Simulation summary

With BEEF-vdW on rev-vdW-DF2 geometries, we obtain for an ordered monolayer of the alkyne C12H5F17 (R-C≡CH → RCC* + ½ H2, R = 1H,1H,2H,2H-perfluorodecyl) on clean ruthenium (0001) surface (2.27 molecules per nm², 1 per cell) (remark: this kind of calculation missed its lab check; such changes were mostly too negative) a ΔWF upon coating of 0.36 eV.
Calculations on Sb in solid solution in tungsten disilicide (WSi2) in No. 139 (rich limits set by the pure elements or spontaneous vacancies, ignoring other compounds) with optB86b-vdW on r2SCAN geometries (remark: the same calculation in r2SCAN missed its lab check; may not be converged with the cell's size; this route is in doubt) yield a Q (V_Si mechanism, equilibrium, W-rich, from the most stable site) of 1.45 eV and an activation energy for Si-vacancy-mediated diffusion at equilibrium under Si-rich conditions, referenced to the most stable site of 1.91 eV.
With r2SCAN+rVV10 with HSE06 band edges, we obtain for the Si_Pb defect in B1 lead selenide (remark: this method missed its lab check on levels) a ZPL position for electron capture by a center of charge +1 of 0.55 eV, a structural relaxation energy after a defect of charge +1 captures an electron of 0.43 eV and a configuration-coordinate crossing-point barrier for electron capture by the +1 charge state of 0.01 eV.
With RPBE on r2SCAN+rVV10 geometries, we obtain for a shorted capacitor of wurtzite Al0.67Sc0.33N (0001) between Mo(110) electrodes (8 cation planes thick, ordered alloy with zigzag chains of the rarer cation, bcc Mo strained to fit the film, abrupt single-domain model, with Sc in place of all the outermost cations at its top interface, polarized toward the top interface) (remark: not checked against measurements) an out-of-plane electric field in the film (negative when opposite to the polarization) of 6.7 MV/cm.
With r²SCAN, we obtain for a Ga vacancy near the interface of pseudomorphic Al0.25Ga0.75N on GaN(0001) (3.6 Å into the GaN from interface 1, the Ga face, (0001), of GaN against Al0.25Ga0.75N, at a site bonded to 4 N) (remark: one site in one model; the same calculation in HSE06 missed its lab check) an effective Hubbard correlation energy U of the defect at charge -1 of 0.39 eV and an effective Hubbard correlation energy U of the defect at charge -2 of 0.41 eV.
Calculations on the removal of one surface atom as NiO(g) on initially bare NiSi(010), in the setting Pnma, whose b is the shortest axis, after adsorbing 21.3 O per nm² (1.13 nm² cell) with r2SCAN+rVV10 (remark: not checked against measurements; a rebuilt layer, which a real surface needn't reach; an upper bound; the starting surface has a lower form) yield a ΔE_rem (minimum over sites found, any ligands supplied by the surface) of 9.10 eV.
With LAK on r2SCAN geometries, we obtain for an In atom (neighbours O at 2.08, 2.13, 2.22, 2.26, 2.27 and 2.58 Å; nearest metal In at 3.17 Å; 2.59 Å from the defect) at interstitial H (charge +1; as a hydroxyl; nearest metals Ga at 2.4 Å, Zn at 2.4 Å, Zn at 2.6 Å, In at 2.6 Å and In at 2.7 Å) in amorphous phase of In-Ga-Zn-O with 3:2:1 cation stoichiometry (remark: such values missed their lab check, which had only other elements; a learned potential made the glass) a ¹¹⁵In quadrupolar coupling constant C_Q of -228 MHz and a quadrupolar asymmetry parameter ηQ of 0.88.
Calculations on a nearest-neighbor Sn_Si–Sn_Si pair in α-quartz silica in No. 154 (charge -1, spin 1/2, about C1 symmetry, nucleus: O with 1 Si at 1.59 Å and 1 Sn at 1.95 Å, 3.04 Å from the atom with the most spin) with PBEsol on HSE06 geometries (remark: a lower, rearranged state exists) yield a ¹⁷O hyperfine coupling (Axx + Ayy + Azz)/3 of -22.5 MHz, a ¹⁷O anisotropic HFCC A_aniso (A∥ = A_iso + 2A_aniso) of -2.27 MHz, a nuclear quadrupole coupling constant of ¹⁷O of -4.78 MHz and a N↑ − N↓ in the atom's Voronoi cell of 0.016 electrons.
With PBEsol on rescaled r2SCAN geometries, we obtain for a freestanding (101) thin film (t = 1.12 nm) of copper dialuminide (CuAl2) in No. 140 (18 atomic layers, both faces Al-terminated and cut 0.34 Å above the next Cu layer, with 4.3 N atoms/nm² adsorbed in an ordered layer on the top face, 300 K, current along [1-1-1]) (remark: not checked against measurements; partly reconstructed from the ideal cut; for the clean film: partly reconstructed from the ideal cut) a ballistic conductance relative to the clean film along the same crystal direction of 0.794.
With HSE06 on r2SCAN geometries, we obtain for an O atom (of a hydroxyl; neighbours In at 2.19 Å (which has 6 O), In at 2.24 Å (6 O), In at 2.48 Å (6 O); H at 0.979 Å; 0.98 Å from the defect) at interstitial H (charge +1; as a hydroxyl; nearest metals In at 2.5 Å, In at 2.7 Å, In at 2.9 Å, In at 3.0 Å and In at 3.1 Å) in amorphous In-Ga oxide (In:Ga = 3:1) (remark: such values missed their lab check; a learned potential made the glass) an oxygen-17 quadrupolar coupling C_Q of -5.73 MHz and a quadrupolar asymmetry parameter ηQ of 0.65.
With HSE06, we obtain for a nearest-neighbor C_O–Y_Al pair in α-alumina (in its lowest form at each charge) (remark: the supercell may bias an open shell's anisotropy; not checked against measurements) a slope of the defect formation energy versus biaxial strain in the (001) plane (tensile positive) for charge state 0 of -523 meV/%, a dE_f/dε for uniaxial stress ∥ [100] (ε > 0 in tension, q = 0, min. over orientations) of -219 meV/% and a dE_f/dε for uniaxial stress ∥ [100] (ε > 0 in tension, q = 0, max. over orientations) of -152 meV/%.
Calculations on a nearest-neighbor Be_Al–Zr_Al pair in 2H-aluminum nitride (charge +1, spin 1/2, about C1 symmetry, nucleus: Al with 4 N at 1.87 to 1.89 Å, 1.88 Å from the atom with the most spin) with DD-PBE0 on HSE06 geometries yield a quadrupole coupling constant CQ(²⁷Al) of -3.58 MHz and a N↑ − N↓ in the atom's Voronoi cell of -0.001 electrons.
With LDA, we obtain for orthorhombic antipolar ZrO2 (space group No. 61, Pbca) containing sodium on 6.25% of its cation sites and charge-balancing oxygen vacancies on 4.69% of its O sites (stress-free, one quasi-random Zr30Na2O61 cell) (remark: not checked against measurements) a pseudocubic short-axis length of 4.982 angstrom, a length of the middle pseudocubic axis of 5.081 angstrom and a long-axis lattice parameter of the pseudocubic cell of 5.200 angstrom.
Calculations on a nearest-neighbor C_O–Hf_Zr pair in monoclinic zirconia in No. 14 (charge -1, spin 1/2, on the O site with 4 Zr at a mean 2.21 Å, about C1 symmetry, nucleus: O with 4 Zr at 2.13 to 2.32 Å, 2.7 Å from the atom with the most spin) with r2SCAN on HSE06 geometries (remark: this charge is never the stable one) yield a nuclear quadrupole coupling constant of ¹⁷O of -0.84 MHz and a N↑ − N↓ in the atom's Voronoi cell of 0.037 electrons.
With PBEsol ΔSCF on HSE06 geometries, we obtain for an O atom (bonded to 2 Al at 1.69 to 1.70 Å with an angle of 136°; 3.7 Å from the defect's centre; 1.9 Å into the amorphous Al2O3 from the interface) at an O vacancy (charge +2; 4.2 Å into the amorphous Al2O3 from the interface) in a stack of non-crystalline Al2O3 layer over a non-crystalline In3GaZn2O8 underlayer (remark: atoms' shifts narrowly missed their lab check; one small model of the interface; includes a wider rearrangement of the stack; an unsure alignment) an O 1s chemical shift from the average binding energy in the bulk-like region of the amorphous Al2O3 in the absence of the defect of -0.99 eV, an O 1s initial-state shift with respect to the average binding energy in the interior of the amorphous Al2O3 without the defect of -0.79 eV and an O 1s binding energy shift arising from final-state effects, relative to the average line inside the amorphous Al2O3 in the absence of the defect of -0.20 eV.
With r2SCAN-D4/SMD//B3LYP-D4, we obtain for the solution-phase oxidation by HO2⁻ of the Si–Si linkage in SiF3–SiH2F (a cluster mimicking silicon, with water as solvent) (3 further explicit waters, etchant at 1 mol/L, multistep oxidation) (remark: this method missed its lab check) a Gibbs free energy change from the separated reactants to the product complex at 25 °C of -643.4 kJ/mol.
Calculations on Li on Ga's site next to Zn on Ga's site in wurtzite GaN in P63mc (charge -1, spin 1, about Cs symmetry, nucleus: Ga with 4 N at 1.90 to 1.95 Å, 1.95 Å from the atom with the most spin, mean of 2 alike) with DD-PBE0 on HSE06 geometries (remark: the isotropic part lacks core polarization) yield a gallium-69 contact hyperfine constant of -48.5 MHz and a ⁶⁹Ga anisotropic hyperfine parameter b (A∥ = a + 2b) of 0.74 MHz.
With ωB97M-V/C-PCM//B3LYP-D4, we obtain for the aqueous cleavage of the Si-O bond of SiF-O at a bridgehead of the cage Si(OSiH2O)3SiH (a cluster model of SiO2) by F⁻ (3 further explicit waters, etchant at 1 mol/L, associative path) (remark: this method missed its lab check) a G(reactant complex) − G(separated reactants) at 25 °C of 44.7 kJ/mol, a Gibbs free energy of the first transition state (Si-F bond formation) relative to the separated reactants at 25 °C of 45.3 kJ/mol, a ΔG of the adduct intermediate with respect to the separate reactants at 25 °C of 5.2 kJ/mol, a free energy of the second transition state (Si–O bond breaking) relative to the isolated reactants at 25 °C of 48.2 kJ/mol and a Gibbs free energy change from the separated reactants to the product complex at 25 °C of -6.6 kJ/mol.
Calculations on beryllium replacing silicon at the Shockley partial of 90° character in silicon (Si) in No. 227 (Burgers vector 1/6⟨112⟩, line along ⟨110⟩, glide plane (111), core structure: glide set, with the double-period reconstruction, one defect per 15.4 Å of line) with HSE06 on r2SCAN geometries (remark: not checked against measurements) yield an equilibrium charge state q at the dislocation core for EF = E_VBM + Eg/2 of -1 e, a stable q (bulk site, EF − EV = Eg/2) of -2 e, a 0/-1 charge-state transition energy at the dislocation core, referenced to the bulk valence band edge of 0.39 eV, a -1/-2 charge-state transition energy at the dislocation core, referenced to the bulk valence band edge of 0.76 eV, a charge transition level ε(0/-1) in the bulk, relative to the VBM of 0.12 eV and a charge transition level ε(-1/-2) in the bulk, relative to the VBM of 0.40 eV.
Calculations on one H substituting for O in amorphous In-Sn-Zn oxide (In:Sn:Zn = 3:1:2) (mean over sites) with HSE06 (relaxed in HSE06) (remark: a learned potential made the glass; not checked against measurements; only 6 of 12 sites gave a value; in r2SCAN it would probably ionise first at some sites) yield a lowest elementary-step migration energy of metal-bound H to another metal, charge +1 of 1.27 eV.
With LAK on r2SCAN geometries, we obtain for an O atom (bonded to 4 In; to 3 In without the defect; 3.40 Å from the defect) at an O vacancy with one H 3.8 Å away (charge -1; as H on metal; the missing O was bonded to 3 In; the metals nearest to the vacant site are In at 1.8 Å, In at 1.9 Å, In at 2.2 Å, In at 3.5 Å and In at 3.5 Å) in In2O3 in the amorphous phase (remark: such values missed their lab check; a learned potential made the glass; it may ionize in a larger cell; metals trap two of the electrons, and in HSE06 such forms are almost never as stable as charge +1) an oxygen-17 quadrupolar coupling C_Q of -2.59 MHz.
Calculations on a nearest-neighbor O_C–Si_C pair in 4H-silicon carbide in No. 186 (4H polytype, charge +1, spin 1/2, on the hexagonal site of C and the quasi-cubic site of C, about Cs symmetry, nucleus: Si with 4 C at 1.86 to 1.90 Å, 3.1 Å from the atom with the most spin, mean of 2 alike) with PBEsol on HSE06 geometries (remark: this charge is never the stable one; the isotropic part lacks core polarization) yield an isotropic hyperfine constant a(²⁹Si) of -18.8 MHz and an axial component b of the ²⁹Si hyperfine tensor (A∥ = a + 2b) of -1.02 MHz.
Calculations on the recoil ejection of Si(OH) from the surface of OH/H-terminated Si0.5Ge0.5(100), OH on dimer Si and H on dimer Ge, on alternate sides of the row (kick along the outward normal to the group Si(OH) as a whole, which has 3 Si-Ge bonds to the surface and whose Si lies 2.10 Å below the highest atom, 1.22 nm² cell at 0 K, one trajectory after a recoil of 7.605 eV) with r2SCAN molecular dynamics yield a perpendicular kinetic energy E⊥ of Si(OH) at 10.3 fs of 6.44 eV, a perpendicular kinetic energy E⊥ of Si(OH) at 19.3 fs of 4.68 eV, a perpendicular kinetic energy E⊥ of Si(OH) at 32.8 fs of 2.91 eV, a perpendicular kinetic energy E⊥ of Si(OH) at 47.8 fs of 2.25 eV, a perpendicular kinetic energy E⊥ of Si(OH) at 64.3 fs of 1.79 eV and a perpendicular kinetic energy E⊥ of Si(OH) at 83.8 fs of 1.32 eV.
Calculations on an O atom (bonded to 1 In and 3 Zn; 3.33 Å from the defect) at an O vacancy (charge +2; the missing O was bonded to 4 Zn; nearest metals Zn at 2.1 Å, Zn at 2.4 Å, Zn at 2.5 Å, Zn at 3.1 Å and Zn at 3.2 Å) in a-In-Zn-O (cation ratio In:Zn = 1:5) with HSE06 on r2SCAN geometries (remark: such values missed their lab check; a learned potential made the glass; includes a lasting rearrangement of the glass) yield an oxygen-17 quadrupolar coupling C_Q of 1.46 MHz.
Calculations on an ordered monolayer of the amine C18H39N (R-NH2 → RNH2*, R = octadecyl) on bare rutile TiO2(110) (2.61 molecules per nm², 1 per cell) with rev-vdW-DF2 (remark: this kind of calculation missed its lab check; sensitive to the slab's thickness; such tilts were far too large) yield a θ_tilt of the chains (vs surface normal) of 63 °.
Calculations on an O atom (in CH3O; bonded to C, and to In of the surface) of the adsorbed product of the step MeOH → OMe* + H* (MeOH dissociates at a bond to H) on bare InP(110) (coverage 0.68 per nm²) with r2SCAN on r2SCAN+rVV10 geometries (remark: the product may have lower forms) yield a ground-state Bader charge of O of -1.17 e, a final-state partial charge on O from Bader analysis, including the charge of the core hole of -0.70 e and an extra electrons in the adsorbate's Bader volumes with the core hole relative to the ground state (overestimate of charge transfer) of 0.31.
With optB88-vdW on rev-vdW-DF2 geometries, we obtain for an ordered monolayer of the phosphonic acid C11H26NO3P (R-PO(OH)2 → RPO3H* + H*, R = 11-aminoundecyl, H* on a surface anion) on bare rutile SnO2(110) (remark: not checked against measurements; sensitive to the slab's thickness; a small difference, which magnifies errors; at one density or more, a proton has passed between the heads, so the equation gives their average form; at one density or more, protons moved, so the layer isn't quite the equation's product) a ΔE_rxn per additional molecule for a coverage change from 2.33 to 3.11 nm⁻² (exothermic if negative) of -3.8 eV.
Calculations on the reaction W(CO)6 → W(CO)5* + CO* (dissociative adsorption) on bare Ag(111) (1.15 nm² cell) with r2SCAN+rVV10 yield a d(W–C) at the TS (bond cleaved) of 2.58 angstrom and a lower bound on the magnitude of the imaginary frequency at the transition state of 130 1/cm.
With PBEsol, we obtain for the [0001]-oriented step edge on the (10-10) face of cobalt (Co) in No. 194 (unreconstructed, terrace ending in a close pair of planes, one layer high, from the vicinal (4-1-30) surface with terraces 8.6 Å wide, second lowest-energy edge termination in PBEsol, whose least coordinated atom is Co with 5 neighbours, for the Co atom with 11 neighbours within 2.92 Å) an outward displacement from the bulk position normal to the vicinal surface of 0.06 angstrom, a mean bond strain with respect to the bulk crystal of 0.1 %, a centre of gravity of the occupied d states referenced to the Fermi energy of -2.18 eV and a site-resolved magnetic moment of 1.65 Bohr magnetons.
With ωB97M-V/SMD//B3LYP-D4 with no outer waters, we obtain for [Ti(C2H5O7P2)(OH)(H2O)3]- (solvent: water) (octahedral, doublet, ligand bound by 2 phosphoryl O, protonated at alcohol O and phosphoryl O; ligand, in any protonation state: 1-hydroxyethane-1,1-diphosphonate) a highest occupied molecular orbital (HOMO) energy of -7.879 eV, a lowest unoccupied molecular orbital (LUMO) energy (state may be diffuse) of 0.567 eV, a continuum solvation free energy ΔG_solv of -419.9 kJ/mol and a dipole moment relative to the centre of mass of 16.61 D.
With r²SCAN, we obtain for an O atom (bonded to 2 In and 1 Ga; 2.70 Å from the defect) at interstitial H (charge -1; as a hydroxyl; nearest metals Ga at 2.4 Å, In at 2.5 Å, In at 2.7 Å, In at 2.9 Å and In at 3.0 Å) in a-In-Ga-O (cation ratio In:Ga = 2:1) (remark: not checked against measurements; a learned potential made the glass; the structure isn't a minimum in HSE06; it may ionize in a larger cell; metals trap two of the electrons, and in HSE06 such forms are almost never as stable as charge +1; without the cell's charged background, about 0.2 eV higher per unit of positive charge; with the core hole its sign may differ) an O 1s BE shift (initial state only) vs. mean O BE of the defect-free film of -0.06 eV and an initial-state chemical shift of the O 1s XPS binding energy from the same atom's defect-free value of 0.06 eV.
Calculations on the band of the antisymmetric Hf-O stretch of OH bonded to two Hf (3 modes per cell) at the reacting site before the step O-H* + (O)2HfCl2* → (O)3HfCl* + HCl (earlier: HfCl4 binds at O-H and loses Cl as HCl, then the grafted group loses Cl as HCl to another O-H; one surface proton had also moved) on hydroxylated (001) surface of monoclinic HfO2 with 7.6 bridging OH groups per nm² (1.1 nm² cell) with r2SCAN+rVV10 yield a mean bond length ⟨r⟩ of the stretching bonds of 2.147 angstrom and a longitudinal Cartesian force constant between the bonded atoms of 5.1 eV/Å².